At the r²SCAN level, CsCl-type AlIr (+1.5% uniaxial strain along [001], other dimensions held) (remark: doubtful) shows a mean Fermi velocity ⟨v$_{F}$⟩ of 4.197 10⁵ m/s. According to r²SCAN, tetragonal PtPd$_{2}$Yb (P4/mmm) (remark: doubtful) has a mean Fermi velocity ⟨v$_{F}$⟩ of 0.707 10⁵ m/s. According to r²SCAN, B2 ZnYb (remark: doubtful) has a mean Fermi velocity ⟨v$_{F}$⟩ of 2.387 10⁵ m/s. According to LDA, orthorhombic AlNi$_{3}$ (Cmmm) (remark: doubtful) has a mean Fermi velocity ⟨v$_{F}$⟩ of 2.359 10⁵ m/s. According to r²SCAN, hexagonal TaN (P6$_{3}$/mmc) (remark: doubtful) has a mean Fermi velocity ⟨v$_{F}$⟩ of 3.921 10⁵ m/s. According to vdW-DF3-opt2, tetragonal AgCrTi$_{2}$ (P4/mmm) (on the lattice of Zr2CrAg) (remark: doubtful) has a mean Fermi velocity ⟨v$_{F}$⟩ of 2.548 10⁵ m/s. At the WC level, tetragonal MgPd$_{3}$ (I4/mmm) shows a mean Fermi velocity ⟨v$_{F}$⟩ of 2.736 10⁵ m/s. At the r²SCAN level, rhombohedral Pt$_{3}$W (R$\bar{3}$m) (remark: doubtful) shows a mean Fermi velocity ⟨v$_{F}$⟩ of 5.549 10⁵ m/s.